Simulation summary

chalcopyrite-type CuPN2, Re_P, 1 in 10 / vdW-DF-cx (remark: doubtful) / computed maximum gap around the Fermi energy 0.954 eV
beta-MoB, Au_Mo, 12.5% Au / hybrid DFT (HSE06) / average DOS within approximately ±0.4 eV of the Fermi level 0.320 states/eV per atom
PdNi3B2 [Fmm2] / DFT (PBEsol) / wavenumber of the lowest-lying optical phonon at the Brillouin zone centre (negative if imaginary) 37.37 cm-1
trigonal RuCu3Al6 [P3m1], Sn_Al (site 3 of 6), 1 in 24 / DFT (PBEsol) / energy of substitution 0.7 eV
rhombohedral Ac2SH4 [R-3m], neutral Vac_S, 49-atom cell, from the pure elements / PET-OMat-S+D3(BJ) (machine-learned potential) / E_form 5.1 eV
monoclinic Y2OsNiSi3Ge [Pm] / hybrid DFT (HSE06) / average DOS within approximately ±0.4 eV of the Fermi level 0.356 states/eV per atom / mixing energy relative to Y2OsNiGe4 and Y2OsNiSi4 in the Amm2 structure -31.48 meV per atom
hexagonal NiWP2(10-10) surface [P63/mmc], 8.6 Å film / r2SCAN+rVV10 / E_vac − EF 5.1 eV
tetragonal Rh3Pt12Cu [P4/mmm], Fe_Pt (site 3 of 5), 8.33% Fe / WC / average DOS within approximately ±0.4 eV of the Fermi level 1.280 states/eV per atom / spin polarization near the Fermi level -1.09 % / net magnetic moment of the simulation cell (spin only) 4.216 μB / largest single-site spin moment (m_max) 3.030 μB
monoclinic Zr4S7Se [Cm] / PET-OMat-S+D3(BJ) (machine-learned potential) / wavenumber of the lowest-lying optical phonon at the Brillouin zone centre (negative if imaginary) 67.04 cm-1
rhombohedral SrHfO3 [R-3c], neutral Vac_Hf, 30-atom cell, from the pure elements / hybrid DFT (HSE06) (remark: doubtful: it includes the strain energy of another functional's geometry) / E_form 19.2 eV
trigonal Fe2Ga2S5 [P-3m1], sheet, 1 layer / v2-sregTM (remark: not the ground state) / largest single-site spin moment (m_max) 3.442 μB
rhombohedral BiFeO3, Be_Bi, 1 in 8 / DFT (r2SCAN) / lattice constant a 5.528 angstrom / c 13.95 angstrom / ⟨d⟩ from the doped site to its 6 NNs 2.178 angstrom / relative change in volume per atom -1.181 %